Computed values

A neutral indium vacancy in InHf3N (Cmcm, No. 63) (30-atom host supercell, chemical potentials taken from the elemental phases) was studied in PBEsol, where its defect formation enthalpy ΔHf equals 2.7 eV.
Within r2SCAN, CrAuTe2 (11-20) (R-3m, No. 166) (film 9.9 angstroms in thickness) is found to have an E_vac − EF of 5.3 eV.
Within HSE06, a neutral nickel vacancy in InAuNiRh (F-43m, No. 216) (32 atoms/cell) is found to have a D(E) averaged from about 0.4 eV below to about 0.4 eV above EF of 0.288 states/eV per atom.
A zirconium atom occupying a hafnium lattice site (site 2 of 3) in Al2TaHf3C2 (P3m1, No. 156) (1-in-12 replacement) was studied in PBEsol, where its energy of substitution equals 0.1 eV.
Within PBEsol, a nickel atom occupying an aluminum lattice site (6-fold site) in Al7Ag2Y3 (C2/m, No. 12) (1-in-21 replacement) is found to have an energy of substitution of -0.1 eV.
Na6OTe2 (10-10) (P-3m1, No. 164) (film 17.6 angstroms in thickness) was studied in HSE06, where its calculated minimum direct band gap equals 2.080 eV.
Sn4CdSe5 (100) (I4/m, No. 87) (film 4.7 angstroms in thickness) was studied in PBEsol (remark: doubtful), where its E_vac − EF equals 4.3 eV.
A lead atom occupying an arsenic lattice site in ordered Hf0.5Ti0.5As0.5P0.5 (P-3m1, No. 164) (1-in-8 replacement) was studied in PBEsol, where its D(E) averaged from about 0.4 eV below to about 0.4 eV above EF equals 0.378 states/eV per atom.
Within PBEsol, TlNa2As (010) (P2_1/m, No. 11) (film 6.8 angstroms in thickness) is found to have an ionization energy of 3.6 eV.
The (11-20) surface of CdAl4Sb4S (R3m) (6.5 Å film) was studied in HSE06, where its electron affinity (EA) equals 4.5 eV.
Within PBEsol, FeMnSi2 (P2_1, No. 4) is found to have a cell parameter a of 4.433 angstrom, a lattice parameter b of 4.433 angstrom, a cell length c of 4.436 angstrom, a density of 6.361 g/cm^3, a mean distance to the closest neighbouring atom of 2.256 angstrom and a cell angle beta (conventional cell) of 90.23 °.
Within rVV10, a sheet of ScLiI4 (C2/m, No. 12) (1-layer) is found to have an electron affinity (EA) of 4.7 eV.
An iodine atom occupying a selenium lattice site in Sn2Co3Se2 (R-3m, No. 166) (1-in-8 replacement) was studied in PBEsol, where its cell parameter a equals 5.372 angstrom, its cell length c equals 13.74 angstrom, its avg. dopant–NN distance (3 neighbors) equals 2.424 angstrom and its ΔV/V (per-atom volumes) equals 2.163 %.
Within r2SCAN, In3AuPt2La3 (P-62m, No. 189) is found to have a D(E) averaged from about 0.4 eV below to about 0.4 eV above EF of 0.579 states/eV per atom.
Within r2SCAN, MgZn3S4 (P-43m) is found to have a cell parameter a of 5.458 angstrom.
A neutral S-on-P antisite in KNa2PO3S (Cm) (32-atom cell) was studied in r2SCAN, where its total spin magnetic moment of the cell equals 1 μ_B and its largest local spin magnetic moment μ_spin equals 0.440 μ_B.
A selenium atom occupying a bromine lattice site in Sn3Br2I4 (P-3m1, No. 164) (12.5% Se-doped) was studied in DD-r2SCANH (remark: doubtful), where its total spin magnetic moment of the cell equals 0.500 μ_B and its largest local spin magnetic moment μ_spin equals 0.118 μ_B.
Within PET-OMat-S (machine-learned potential), a neutral nitrogen vacancy in Nb3SiN (Cmcm, No. 63) (30-atom host supercell, chemical potentials taken from the elemental phases) is found to have a defect formation enthalpy ΔHf of 2.1 eV.
tetragonal CsO2 (I4/mmm, No. 139) was studied in r2SCAN, where its cell parameter a equals 4.371 angstrom and its cell length c equals 7.251 angstrom. In experiments on it, a = 6.25 Å (C11, CaC2 type, face-centred tetragonal cell).
Within PBEsol, AuLaGe (11-20) (P-6m2, No. 187) (film 4.4 angstroms in thickness) is found to have an E_vac − EF of 3.8 eV.
Within revTPSS, ordered IrSbSe0.5S0.5 (P2_1, No. 4) (remark: doubtful) is found to have a harmonic average of the effective mass of holes over crystal directions of 0.403 m₀.
ordered Hg0.4Zn0.6Se0.8Te0.2 (010) (Imm2, No. 44) (film 8.4 angstroms in thickness) was studied in r2SCAN, where its surface energy equals 0.3 J/m2.
ordered Ba2Ga3Al4Si0.5Ge0.5 (I-42m, No. 121) was studied in r2SCAN+D3(BJ), where its average volume per atom equals 22 Å³/atom.
V2Ti (110) (I4/mmm, No. 139) (film 4.3 angstroms in thickness) was studied in PET-MAD-S 1.6 (machine-learned potential), where its surface energy equals 2.3 J/m2.